Computed values

HSE predicts that interstitial Na in monoclinic HfO2 [P21/c] (remark: a lower state may be missing; the carriers may be the host's own; this method missed its lab check on levels) has a 300 K emission peak width (FWHM) for capture of a VBM hole by the 0 charge state of 0.63 eV.

DD-RSH-CAM gives a substitutional C impurity at the Zn site (C_{Zn}) in sphalerite ZnSe a 300 K emission peak width (FWHM) for capture of a VBM hole by the 0 charge state of 0.48 eV.

HSE gives interstitial Co in monoclinic ZrO2 [P21/c] (remark: a lower state may be missing; this method missed its lab check on levels) a 300 K emission peak width (FWHM) for capture of a VBM hole by the +1 charge state of 0.74 eV.

HSE predicts that a substitutional Fe impurity at the In site (Fe_{In}) in ordered In0.125Al0.875N [Cm, #8] (ordered alloy) (remark: this method missed its lab check on levels) has a 300 K emission peak width (FWHM) for capture of a VBM hole by the -1 charge state of 0.59 eV.

DD-RSH-CAM predicts that a substitutional Mg impurity at the Si site (Mg_{Si}) in Si2CN4 [Aea2, #41] has a FWHM at 300 K of the luminescence from electron capture by a centre of charge -1 of 0.86 eV.

HSE predicts that a Cl interstitial (Cl_{i}) in diamond (C) (remark: a lower state may be missing; this method missed its lab check on levels) has a 300 K emission peak width (FWHM) for capture of a VBM hole by the -1 charge state of 0.35 eV.

HSE predicts that a substitutional W impurity at the Cd site (W_{Cd}) in wurtzite CdS has a 300 K emission peak width (FWHM) for capture of a VBM hole by the +1 charge state of 0.40 eV.

DD-RSH-CAM predicts that an Ag interstitial (Ag_{i}) in bixbyite In2O3 [Ia-3, #206] (remark: a lower state may be missing; this method missed its lab check on levels) has a FWHM at 300 K of the luminescence from electron capture by a centre of charge +2 of 0.62 eV.

HSE predicts that a substitutional Sn impurity at the Se site (Sn_{Se}) in 2H-WSe2 has a FWHM at 300 K of the luminescence from electron capture by a centre of charge 0 of 0.20 eV.

HSE predicts that Ag on Ga's site in CuAu-ordered GaAlAs2 [P-4m2] (an ordered alloy) has a FWHM at 300 K of the luminescence from electron capture by a centre of charge -1 of 0.21 eV.

HSE gives a substitutional B impurity at the N site (B_{N}) in ordered Ga0.125Al0.875N [Cm, #8] (ordered alloy, 4b site with 3 Al and 1 Ga nearest neighbors at an average distance of 1.90 Å) a 300 K emission peak width (FWHM) for capture of a VBM hole by the -1 charge state of 0.57 eV.

DD-RSH-CAM gives a substitutional Ga impurity at the Y site (Ga_{Y}) in YAl3N4 [Cm, #8] (ordered alloy) a FWHM at 300 K of the luminescence from electron capture by a centre of charge +1 of 0.63 eV.

DD-RSH-CAM gives B on Si's site in Si2ON2 [Cmc21] (remark: a lower state may be missing; this method missed its lab check on levels) a FWHM at 300 K of the luminescence from electron capture by a centre of charge 0 of 0.85 eV.

DD-RSH-CAM predicts that a substitutional O impurity at the P site (O_{P}) in c-BP (remark: this method missed its lab check on levels) has a FWHM at 300 K of the luminescence from electron capture by a centre of charge +1 of 0.26 eV.

HSE gives F on O's site in rutile TiO2 [P42/mnm] (remark: this method missed its lab check on levels) a 300 K emission peak width (FWHM) for capture of a VBM hole by the 0 charge state of 0.69 eV.

DD-RSH-CAM gives a substitutional Sb impurity at the Ti site (Sb_{Ti}) in cubic SrTiO3 [Pm-3m, #221] (remark: this method missed its lab check on levels) a 300 K emission peak width (FWHM) for capture of a VBM hole by the 0 charge state of 0.74 eV.